Relaxed structures from a DFT study of a Mo vacancy near the interface of amorphous HfO2 on monolayer MoS2

They can include metastable forms and reference structures, such as a clean host or a free molecule. Learned potentials proposed many of the starting structures, and made any amorphous part.

A periodic cell (H8Hf46Mo15O96S32, charge +1, net moment 1 μB), relaxed in HSE06+D3(BJ):
197
Lattice="12.6898 0 0 0 10.9897 0 0 0 19.6023" pbc="T T T"
S 6.67 1.012 1.5
S 4.942 8.949 1.512
S 0.19 0.971 1.569
S 9.769 0.998 1.578
S 4.936 3.62 1.574
S 1.768 3.674 1.596
S 8.17 3.728 1.568
S 11.322 3.74 1.552
S 3.333 6.371 1.575
S 6.549 6.359 1.577
S 0.192 6.475 1.56
S 9.716 6.493 1.563
S 1.818 9.2 1.591
S 8.037 9.232 1.626
S 11.287 9.227 1.559
S 3.512 0.829 1.952
Mo 1.709 0.067 3.148
Mo 11.308 0.053 3.114
Mo 8.129 0.15 3.082
Mo 0.178 2.797 3.122
Mo 6.575 2.794 3.09
Mo 9.754 2.836 3.099
Mo 1.748 5.516 3.115
Mo 4.943 5.458 3.098
Mo 8.153 5.542 3.106
Mo 11.301 5.571 3.094
Mo 3.368 8.19 3.124
Mo 6.446 8.181 3.102
Mo 0.183 8.298 3.101
Mo 9.695 8.315 3.094
Mo 3.318 2.796 3.178
S 6.593 1.006 4.612
S 9.737 1.013 4.631
S 8.158 3.73 4.632
S 11.307 3.767 4.636
S 3.355 6.366 4.638
S 6.531 6.378 4.635
S 0.18 6.478 4.645
S 9.714 6.494 4.642
S 4.916 9.05 4.64
S 8.038 9.236 4.584
S 11.281 9.22 4.609
S 0.149 0.974 4.672
S 1.736 3.723 4.691
S 4.976 3.652 4.659
S 1.785 9.177 4.652
S 3.228 0.952 4.802
O 2.553 1.236 6.16
H 10.628 8.116 6.726
H 8.189 10.095 6.694
H 8.247 3.533 7.13
O 11.42 7.975 7.248
O 11.241 10.823 7.159
Hf 9.969 1.236 7.437
O 11.288 2.638 7.375
O 8.493 10.712 7.366
H 5.558 5.587 7.507
O 6.054 6.415 7.607
O 2.779 6.716 7.684
O 8.183 2.981 7.923
O 4.604 4.087 7.916
O 3.666 9.984 7.896
O 0.617 4.985 8.001
O 1.277 10.047 7.964
Hf 2.454 0.805 8.236
O 4.535 1.304 8.277
O 1.985 2.876 8.344
Hf 2.798 4.827 8.283
O 10.452 5.04 8.43
Hf 11.906 6.317 8.362
Hf 12.069 9.673 8.498
Hf 2.558 8.42 8.603
O 6.87 9.073 8.584
Hf 5.944 2.796 8.68
Hf 12.62 3.121 8.738
Hf 5.361 10.427 8.827
O 0.507 7.857 8.995
O 6.878 0.84 9.238
O 0.287 1.197 9.262
Hf 6.512 7.127 9.327
O 9.844 0.763 9.37
Hf 8.485 10.098 9.424
O 8.47 6.498 9.471
O 10.099 8.906 9.486
O 6.809 4.564 9.647
O 4.557 8.075 9.566
Hf 8.94 4.474 9.674
O 3.011 5.307 10.223
O 2.554 0.358 10.268
O 10.694 3.262 10.399
O 11.641 6.532 10.387
O 12.519 9.876 10.496
O 5.355 2.666 10.567
O 0.432 3.845 10.581
O 2.329 8.306 10.691
O 5.219 10.678 10.766
O 8.068 2.798 10.931
O 7.838 8.614 10.898
Hf 9.571 7.403 10.983
Hf 0.606 0.675 11.211
Hf 9.761 1.674 11.243
O 5.761 6.339 11.153
Hf 0.22 8.028 11.196
O 8.305 0.06 11.291
Hf 3.869 7.048 11.284
Hf 6.539 1.188 11.409
O 9.686 5.364 11.409
Hf 6.148 4.298 11.642
Hf 11.65 4.767 11.738
Hf 2.18 4.119 11.756
Hf 3.454 10.391 11.843
O 0.878 5.696 12.072
O 11.03 8.281 12.116
O 11.486 0.953 12.189
O 1.438 2.272 12.338
O 4.251 4.326 12.436
O 4.48 8.697 12.435
O 1.532 10.42 12.517
Hf 7.688 9.438 12.781
O 4.03 0.802 12.994
O 6.343 2.56 13.015
O 8.699 7.522 13.024
O 7.557 4.843 13.055
O 0.893 8.068 13.056
O 6.56 0.028 13.166
O 9.236 1.873 13.227
O 3.141 6.645 13.2
O 11.796 3.689 13.401
O 9.393 9.974 13.5
O 11.593 6.278 13.729
O 2.109 4.243 13.794
Hf 10.578 0.539 14.123
Hf 1.149 6.278 14.097
Hf 10.471 8.104 14.088
Hf 0.76 2.68 14.273
Hf 7.973 3.187 14.292
O 5.415 6.123 14.279
Hf 4.423 7.919 14.333
Hf 5.337 1.077 14.447
Hf 7.461 6.449 14.435
O 6.576 8.47 14.356
Hf 1.01 9.625 14.41
Hf 4.021 4.677 14.547
O 11.667 9.781 14.492
O 1.165 0.667 14.77
O 2.943 9.224 14.882
O 4.181 2.664 15.161
O 9.413 6.351 15.181
Hf 10.976 4.955 15.275
O 11.866 1.869 15.381
O 9.629 3.421 15.447
O 0.326 4.725 15.429
O 0.657 7.734 15.423
O 6.944 1.976 15.541
O 7.24 4.7 15.543
O 2.802 6.025 15.563
O 5.117 10.483 15.628
O 9.601 0.697 15.796
O 9.405 8.867 15.867
O 1.659 2.74 16.186
O 4.655 8.014 16.364
O 7.254 7.133 16.489
O 4.669 4.674 16.644
O 11.379 6.644 16.553
Hf 6.453 9.096 16.594
O 1.037 9.814 16.71
Hf 0.688 0.844 16.806
Hf 3.289 9.65 16.884
Hf 10.638 2.224 17.065
Hf 3.633 2.597 17.139
O 7.491 10.713 17.119
O 11.22 4.199 17.233
Hf 9.566 7.289 17.154
Hf 0.21 7.881 17.324
Hf 9.656 10.348 17.336
O 2.74 0.675 17.357
Hf 0.614 4.133 17.384
Hf 6.59 5.26 17.352
O 11.46 0.275 17.452
Hf 7.143 1.728 17.529
Hf 3.176 6.127 17.542
O 2.463 8.061 17.84
O 5.199 1.707 17.928
O 1.022 6.074 17.936
O 11.016 8.63 17.956
O 12.639 2.345 18.069
O 7.176 3.613 18.148
O 2.645 4.136 18.108
O 5.059 9.681 18.131
O 9.134 1.453 18.181
O 8.549 5.815 18.233
O 8.386 8.721 18.249
O 5.053 6.294 18.54
H 5.215 10.56 18.502
H 8.928 5.035 18.643
H 5.194 7.053 19.116
H 8.242 8.717 19.204

A periodic cell (H8Hf46Mo15O96S32, net moment 2 μB), relaxed in HSE06+D3(BJ):
197
Lattice="12.6898 0 0 0 10.9897 0 0 0 19.6023" pbc="T T T"
S 6.658 0.965 1.467
S 11.299 3.682 1.543
S 4.921 8.908 1.513
S 0.167 0.914 1.563
S 9.741 0.931 1.57
S 4.911 3.541 1.569
S 1.728 3.626 1.579
S 8.166 3.675 1.551
S 3.319 6.303 1.565
S 6.536 6.304 1.57
S 0.175 6.417 1.555
S 9.704 6.429 1.555
S 1.804 9.151 1.59
S 8.035 9.157 1.616
S 11.28 9.169 1.559
S 3.469 0.796 1.952
Mo 11.286 0.004 3.107
Mo 8.12 0.051 3.076
Mo 0.152 2.743 3.113
Mo 6.589 2.714 3.062
Mo 9.732 2.777 3.088
Mo 4.932 5.39 3.083
Mo 1.725 5.455 3.107
Mo 8.139 5.478 3.097
Mo 11.284 5.512 3.087
Mo 3.37 8.127 3.11
Mo 6.461 8.126 3.101
Mo 0.176 8.235 3.097
Mo 9.683 8.247 3.087
Mo 1.675 0.007 3.152
Mo 3.257 2.743 3.163
S 6.548 0.941 4.57
S 9.705 0.951 4.623
S 4.958 3.566 4.627
S 8.14 3.667 4.622
S 11.282 3.708 4.626
S 3.348 6.298 4.624
S 6.514 6.311 4.623
S 0.163 6.417 4.641
S 9.699 6.429 4.636
S 4.9 9.022 4.604
S 1.778 9.118 4.643
S 8.041 9.161 4.592
S 11.267 9.163 4.591
S 0.117 0.923 4.667
S 1.699 3.672 4.688
S 3.197 0.907 4.782
O 2.534 1.185 6.163
H 10.837 8.213 6.587
H 8.226 10.073 6.688
H 8.231 3.579 7.118
O 11.238 10.823 7.17
O 11.485 8.02 7.269
Hf 9.961 1.227 7.405
O 11.26 2.648 7.397
O 8.467 10.703 7.377
H 5.569 5.648 7.451
O 6.113 6.437 7.594
O 2.745 6.72 7.672
O 8.158 3.052 7.928
O 4.596 4.137 7.917
O 0.601 4.989 8.022
O 3.695 9.992 7.964
O 1.304 10.05 7.976
Hf 2.465 0.822 8.213
O 4.543 1.364 8.235
O 1.97 2.881 8.349
Hf 2.78 4.839 8.278
O 10.454 5.072 8.431
Hf 11.912 6.346 8.364
Hf 12.105 9.708 8.516
Hf 2.579 8.41 8.623
O 6.858 9.087 8.63
Hf 5.946 2.864 8.674
Hf 12.599 3.125 8.748
Hf 5.418 10.526 8.764
O 0.528 7.867 9.037
O 6.89 0.923 9.23
O 0.254 1.19 9.259
Hf 6.504 7.121 9.337
O 9.826 0.783 9.356
Hf 8.509 10.094 9.432
O 8.483 6.519 9.486
O 10.118 8.919 9.505
O 4.526 7.928 9.553
Hf 8.942 4.502 9.664
O 6.799 4.62 9.661
O 2.997 5.311 10.224
O 2.547 0.405 10.268
O 10.695 3.281 10.388
O 11.646 6.543 10.396
O 12.536 9.889 10.521
O 5.35 2.704 10.564
O 0.432 3.837 10.598
O 2.357 8.338 10.721
O 5.221 10.689 10.706
O 8.063 2.834 10.933
O 7.863 8.631 10.916
Hf 9.582 7.412 10.999
Hf 0.614 0.697 11.214
Hf 9.75 1.696 11.23
O 5.791 6.363 11.21
Hf 0.234 8.037 11.208
O 8.294 0.086 11.28
Hf 3.881 7.023 11.306
Hf 6.52 1.211 11.399
O 9.691 5.373 11.419
Hf 6.16 4.322 11.656
Hf 11.655 4.781 11.74
Hf 2.18 4.125 11.761
Hf 3.457 10.395 11.805
O 0.89 5.714 12.076
O 11.045 8.294 12.126
O 11.481 0.981 12.176
O 1.447 2.284 12.357
O 4.251 4.383 12.435
O 4.501 8.713 12.418
O 1.552 10.447 12.523
Hf 7.7 9.461 12.785
O 4.068 0.809 12.947
O 6.342 2.58 13.016
O 8.714 7.539 13.037
O 7.565 4.86 13.071
O 0.905 8.087 13.068
O 6.568 0.05 13.158
O 9.235 1.895 13.221
O 3.149 6.679 13.256
O 11.802 3.709 13.404
O 9.408 9.997 13.491
O 11.602 6.297 13.739
O 2.113 4.265 13.797
Hf 10.585 0.566 14.114
Hf 1.155 6.298 14.113
Hf 10.484 8.125 14.096
Hf 0.767 2.702 14.284
Hf 7.973 3.2 14.304
O 5.419 6.16 14.304
Hf 4.452 7.976 14.33
Hf 5.336 1.098 14.44
Hf 7.469 6.468 14.444
O 6.597 8.495 14.359
Hf 1.021 9.647 14.414
O 11.678 9.808 14.488
Hf 4.019 4.719 14.566
O 1.174 0.688 14.777
O 2.95 9.248 14.89
O 4.177 2.686 15.15
O 9.419 6.368 15.19
Hf 10.979 4.973 15.281
O 11.87 1.888 15.378
O 9.633 3.437 15.446
O 0.325 4.739 15.436
O 0.659 7.755 15.432
O 6.941 1.99 15.549
O 7.241 4.719 15.55
O 2.774 6.006 15.606
O 5.127 10.497 15.614
O 9.608 0.713 15.787
O 9.413 8.886 15.863
O 1.66 2.76 16.194
O 4.664 8.044 16.361
O 7.263 7.152 16.492
O 11.384 6.662 16.561
Hf 6.463 9.113 16.61
O 4.671 4.685 16.653
O 1.041 9.832 16.716
Hf 0.694 0.862 16.811
Hf 3.295 9.666 16.894
Hf 10.641 2.241 17.066
Hf 3.635 2.621 17.138
O 7.498 10.736 17.106
O 11.22 4.217 17.235
Hf 9.57 7.311 17.159
Hf 0.214 7.9 17.336
Hf 9.659 10.372 17.336
O 11.464 0.293 17.446
O 2.745 0.693 17.352
Hf 0.614 4.152 17.395
Hf 6.594 5.28 17.364
Hf 7.137 1.741 17.549
Hf 3.171 6.134 17.574
O 2.463 8.074 17.836
O 5.193 1.73 17.92
O 1.015 6.091 17.953
O 11.016 8.654 17.951
O 12.636 2.361 18.066
O 7.181 3.629 18.142
O 2.641 4.148 18.12
O 5.066 9.692 18.133
O 9.14 1.467 18.169
O 8.552 5.834 18.228
O 8.381 8.748 18.241
O 5.06 6.32 18.531
H 5.221 10.535 18.576
H 8.929 5.082 18.688
H 5.193 7.032 19.169
H 8.238 8.747 19.199

A periodic cell (H8Hf46Mo15O96S32), relaxed in HSE06+D3(BJ):
197
Lattice="12.6898 0 0 0 10.9897 0 0 0 19.6023" pbc="T T T"
S 6.596 0.952 1.528
S 4.878 3.579 1.55
S 11.257 3.696 1.544
S 0.122 6.429 1.547
S 4.884 8.884 1.491
S 0.13 0.922 1.559
S 9.708 0.958 1.578
S 1.716 3.622 1.583
S 8.102 3.676 1.572
S 3.263 6.319 1.55
S 6.495 6.307 1.577
S 9.647 6.452 1.558
S 1.739 9.151 1.558
S 7.947 9.205 1.645
S 11.207 9.189 1.557
S 3.457 0.774 1.947
Mo 1.665 0.014 3.129
Mo 11.248 0.016 3.11
Mo 8.075 0.133 3.105
Mo 0.12 2.752 3.107
Mo 6.484 2.767 3.09
Mo 9.696 2.791 3.099
Mo 4.876 5.407 3.081
Mo 1.684 5.465 3.094
Mo 8.096 5.489 3.104
Mo 11.235 5.529 3.084
Mo 3.279 8.147 3.083
Mo 6.366 8.118 3.113
Mo 0.115 8.255 3.085
Mo 9.618 8.271 3.091
Mo 3.29 2.744 3.163
S 6.538 0.953 4.615
S 9.695 0.982 4.643
S 8.089 3.679 4.631
S 11.255 3.727 4.625
S 3.285 6.331 4.608
S 6.465 6.311 4.625
S 0.12 6.431 4.628
S 9.652 6.451 4.639
S 4.863 8.984 4.624
S 1.727 9.121 4.627
S 7.962 9.196 4.588
S 11.209 9.174 4.591
S 0.109 0.931 4.654
S 4.911 3.62 4.656
S 1.688 3.673 4.666
S 3.209 0.887 4.761
O 2.557 1.163 6.149
H 10.89 8.232 6.569
H 8.229 10.072 6.69
H 8.245 3.577 7.118
O 11.251 10.823 7.171
O 11.515 8.027 7.269
Hf 9.972 1.224 7.411
O 11.269 2.648 7.397
H 5.585 5.651 7.447
O 8.481 10.696 7.381
O 6.141 6.431 7.59
O 2.756 6.713 7.668
O 8.174 3.054 7.931
O 4.608 4.138 7.921
O 0.611 4.987 8.028
O 1.324 10.044 7.971
O 3.716 9.984 7.97
Hf 2.485 0.817 8.201
O 4.559 1.365 8.224
O 1.979 2.873 8.338
Hf 2.79 4.834 8.278
O 10.467 5.075 8.43
Hf 11.926 6.348 8.364
Hf 12.127 9.713 8.517
Hf 2.597 8.402 8.624
O 6.872 9.081 8.634
Hf 5.96 2.866 8.672
Hf 12.612 3.118 8.745
Hf 5.443 10.532 8.751
O 0.546 7.864 9.043
O 6.906 0.93 9.229
O 0.256 1.18 9.256
Hf 6.519 7.114 9.338
O 9.841 0.775 9.361
Hf 8.529 10.083 9.434
O 8.498 6.515 9.49
O 4.537 7.899 9.549
O 10.136 8.91 9.507
Hf 8.957 4.5 9.662
O 6.812 4.619 9.662
O 3.006 5.305 10.224
O 2.557 0.406 10.261
O 10.708 3.276 10.386
O 11.661 6.539 10.398
O 12.551 9.887 10.524
O 5.361 2.703 10.561
O 0.448 3.825 10.598
O 2.376 8.339 10.724
O 5.234 10.682 10.692
O 8.076 2.832 10.934
O 7.88 8.624 10.918
Hf 9.599 7.405 11.003
Hf 0.627 0.696 11.212
Hf 9.762 1.692 11.231
O 5.808 6.359 11.216
Hf 0.248 8.034 11.208
O 8.306 0.081 11.279
Hf 3.896 7.012 11.308
Hf 6.529 1.206 11.394
O 9.707 5.366 11.421
Hf 6.174 4.318 11.656
Hf 11.67 4.773 11.738
Hf 2.193 4.119 11.763
Hf 3.468 10.386 11.791
O 0.903 5.707 12.078
O 11.06 8.289 12.13
O 11.493 0.977 12.178
O 1.461 2.278 12.36
O 4.264 4.384 12.434
O 4.517 8.709 12.414
O 1.567 10.444 12.52
Hf 7.713 9.457 12.784
O 4.084 0.804 12.931
O 6.354 2.577 13.011
O 8.729 7.535 13.04
O 7.578 4.858 13.072
O 0.922 8.082 13.068
O 6.579 0.045 13.151
O 9.248 1.89 13.222
O 3.163 6.675 13.261
O 11.815 3.704 13.403
O 9.42 9.993 13.495
O 11.615 6.294 13.746
O 2.126 4.26 13.799
Hf 10.597 0.562 14.118
Hf 1.166 6.292 14.115
Hf 10.497 8.121 14.1
Hf 0.778 2.698 14.285
Hf 7.987 3.198 14.299
O 5.432 6.16 14.308
Hf 4.465 7.976 14.326
Hf 5.344 1.095 14.429
Hf 7.483 6.465 14.447
O 6.612 8.493 14.36
Hf 1.034 9.643 14.412
O 11.691 9.805 14.489
Hf 4.031 4.719 14.567
O 1.186 0.683 14.777
O 2.961 9.244 14.89
O 4.188 2.681 15.146
O 9.431 6.366 15.195
Hf 10.99 4.97 15.286
O 11.881 1.882 15.38
O 9.644 3.433 15.447
O 0.337 4.731 15.438
O 0.668 7.751 15.433
O 6.953 1.983 15.537
O 7.254 4.715 15.55
O 2.782 5.998 15.61
O 5.142 10.492 15.602
O 9.62 0.708 15.791
O 9.429 8.882 15.871
O 1.673 2.754 16.195
O 4.675 8.041 16.36
O 7.275 7.153 16.498
O 11.396 6.653 16.569
Hf 6.47 9.112 16.604
O 4.683 4.679 16.652
O 1.054 9.827 16.716
Hf 0.707 0.856 16.812
Hf 3.303 9.657 16.894
Hf 10.654 2.235 17.068
Hf 3.649 2.613 17.135
O 7.511 10.726 17.113
O 11.232 4.21 17.238
Hf 9.585 7.308 17.169
Hf 0.228 7.893 17.338
Hf 9.674 10.365 17.343
O 11.476 0.288 17.449
O 2.758 0.687 17.352
Hf 0.627 4.144 17.398
Hf 6.606 5.275 17.363
Hf 7.152 1.738 17.531
Hf 3.181 6.124 17.577
O 2.475 8.067 17.838
O 5.21 1.717 17.914
O 1.028 6.082 17.957
O 11.039 8.649 17.953
O 12.649 2.354 18.067
O 7.188 3.622 18.138
O 2.656 4.138 18.119
O 5.075 9.702 18.125
O 9.149 1.465 18.171
O 8.564 5.823 18.225
O 8.414 8.745 18.266
O 5.069 6.313 18.531
H 5.227 10.562 18.538
H 8.939 5.069 18.684
H 5.199 7.024 19.171
H 8.254 8.751 19.221

A periodic cell (H8Hf46Mo15O96S32, charge -1, net moment 1 μB), relaxed in HSE06+D3(BJ):
197
Lattice="12.6898 0 0 0 10.9897 0 0 0 19.6023" pbc="T T T"
S 7.802 1.559 1.542
S 12.554 4.237 1.54
S 1.433 6.928 1.547
S 10.958 7.003 1.507
S 7.776 7.053 1.523
S 2.997 9.624 1.54
S 9.36 9.806 1.53
S 12.569 9.761 1.521
S 10.979 1.535 1.554
S 4.697 1.626 1.606
S 3.06 4.239 1.605
S 6.25 4.307 1.563
S 9.418 4.267 1.56
S 4.601 7.001 1.588
S 6.122 9.834 1.592
S 1.781 1.321 2.131
Mo 10.965 8.838 3.031
Mo 9.372 0.638 3.073
Mo 12.447 0.553 3.12
Mo 6.22 0.695 3.112
Mo 10.99 3.348 3.116
Mo 4.707 3.4 3.137
Mo 7.827 3.386 3.085
Mo 1.42 3.459 3.149
Mo 3.036 6.067 3.118
Mo 6.237 6.129 3.09
Mo 9.37 6.127 3.056
Mo 12.516 6.065 3.078
Mo 1.435 8.756 3.061
Mo 4.555 8.815 3.11
Mo 7.757 8.88 3.057
S 1.79 1.324 4.166
S 9.369 9.752 4.545
S 7.826 1.563 4.63
S 6.29 4.336 4.645
S 9.394 4.31 4.621
S 1.413 6.957 4.625
S 4.635 6.993 4.638
S 10.93 7.032 4.577
S 7.803 7.071 4.607
S 2.979 9.622 4.616
S 12.552 9.694 4.593
S 6.161 9.806 4.618
S 10.921 1.51 4.666
S 4.762 1.64 4.688
S 3.077 4.266 4.684
S 12.522 4.291 4.682
H 9.003 10.107 6.657
H 11.319 7.401 6.844
O 2.342 1.914 7.145
H 8.968 3.378 7.136
O 11.834 10.642 7.282
O 11.982 2.57 7.38
H 6.265 5.409 7.42
O 12.125 7.482 7.363
O 9.09 10.758 7.359
Hf 10.662 1.175 7.538
O 1.547 4.725 7.613
O 6.683 6.271 7.558
O 3.585 6.602 7.629
O 5.277 3.863 7.796
O 4.244 9.771 7.835
O 8.902 2.795 7.905
O 1.841 9.743 7.973
Hf 3.026 0.479 8.297
O 5.099 1.066 8.265
Hf 0.994 2.815 8.313
Hf 3.547 4.72 8.259
O 10.959 4.987 8.357
Hf 12.596 9.258 8.397
O 7.501 8.958 8.494
Hf 6.524 2.563 8.65
Hf 0.053 5.787 8.568
Hf 3.191 8.198 8.628
Hf 5.917 10.2 8.839
O 1.24 7.479 9.073
O 7.438 0.648 9.246
O 1 1.093 9.307
Hf 7.146 7.032 9.26
O 10.397 0.69 9.438
O 9.04 6.389 9.446
O 10.649 8.809 9.407
Hf 9.049 10.028 9.4
O 2.922 3.163 9.538
O 7.435 4.331 9.568
Hf 9.561 4.369 9.607
O 5.236 8.046 9.57
O 0.523 4.217 9.892
O 3.646 5.504 10.157
O 3.109 0.131 10.315
O 0.382 9.673 10.353
O 5.901 2.499 10.523
O 12.154 6.51 10.45
O 11.056 3.158 10.591
O 3.006 8.25 10.755
O 5.739 10.534 10.774
Hf 10.169 7.313 10.934
O 8.403 8.504 10.855
O 8.504 2.6 11.04
O 6.434 6.177 11.07
Hf 1.122 0.479 11.186
Hf 0.827 7.912 11.175
Hf 10.258 1.528 11.323
Hf 4.561 6.93 11.289
O 8.825 10.892 11.311
Hf 7.053 1.027 11.427
Hf 2.894 3.942 11.428
O 10.219 5.308 11.376
Hf 6.798 4.117 11.555
Hf 12.157 4.635 11.629
Hf 3.989 10.152 11.848
O 1.47 5.37 11.963
O 1.757 2.255 12.086
O 11.597 8.221 12.124
O 12.002 0.727 12.194
O 4.835 4.205 12.269
O 5.173 8.557 12.477
O 2.027 10.194 12.482
Hf 8.231 9.264 12.764
O 4.512 0.573 13.049
O 6.816 2.393 13.045
O 8.152 4.643 13.034
O 9.245 7.363 12.99
O 1.479 7.836 13.027
O 3.726 6.5 13.138
O 7.096 10.838 13.177
O 9.777 1.653 13.305
O 12.282 3.546 13.361
O 9.924 9.796 13.522
O 2.749 3.982 13.667
O 12.165 6.116 13.66
Hf 1.752 6.027 13.982
Hf 11.156 0.32 14.136
Hf 1.29 2.558 14.134
Hf 11.025 7.91 14.053
O 5.995 5.919 14.181
Hf 8.51 2.984 14.28
Hf 4.996 7.709 14.324
Hf 5.87 0.853 14.449
Hf 4.605 4.438 14.431
Hf 8.031 6.252 14.398
O 7.155 8.277 14.383
Hf 1.576 9.405 14.381
O 12.229 9.553 14.525
O 1.667 0.493 14.658
O 3.53 9.056 14.837
O 4.759 2.469 15.121
O 9.981 6.15 15.134
Hf 11.545 4.745 15.179
O 12.419 1.722 15.34
O 0.911 4.514 15.316
O 10.164 3.241 15.449
O 1.311 7.492 15.369
O 7.506 1.748 15.529
O 7.794 4.503 15.507
O 3.402 5.784 15.464
O 5.682 10.264 15.672
O 10.169 0.494 15.811
O 9.938 8.671 15.878
O 2.232 2.546 16.093
O 5.215 7.766 16.344
O 11.968 6.47 16.456
O 7.825 6.905 16.475
O 5.263 4.476 16.576
Hf 7.04 8.86 16.593
O 1.624 9.631 16.633
Hf 1.262 0.675 16.705
Hf 3.873 9.464 16.848
Hf 11.207 2.036 17.035
Hf 4.209 2.415 17.085
Hf 10.163 7.083 17.117
O 11.819 4.017 17.153
Hf 0.812 7.677 17.247
O 8.06 10.477 17.154
O 3.319 0.488 17.278
Hf 1.202 3.932 17.289
Hf 7.182 5.032 17.329
O 12.056 0.086 17.399
Hf 3.777 5.935 17.438
Hf 10.246 10.146 17.361
Hf 7.727 1.506 17.5
O 1.613 5.868 17.84
O 3.03 7.858 17.769
O 5.785 1.546 17.875
O 11.61 8.429 17.918
O 0.544 2.157 18.015
O 3.223 3.948 18.028
O 7.821 3.393 18.11
O 5.628 9.341 18.147
O 9.729 1.218 18.183
O 9.139 5.631 18.219
O 8.978 8.486 18.271
O 5.636 6.024 18.504
H 9.501 4.876 18.689
H 5.819 10.12 18.677
H 5.769 6.731 19.14
H 8.855 8.325 19.209
